Simulation summary

Q: What does ωB97M-V/SMD//B3LYP-D4 with no outer waters give for the aqueous species Mg(C$_3$H$_2$O$_4$)(OH)(H$_2$O)$_3$⁻ (octahedral, singlet, ligand bound by 2 carboxyl O; ligand, in any protonation state: malonate)?
A: The Wiberg bond order from Mg to the ligand's carboxyl O is 0.11, the Wiberg bond order from Mg to hydroxide is 0.12, the lowest Wiberg bond order from Mg to water is 0.06 and the highest Wiberg bond order from Mg to water is 0.09.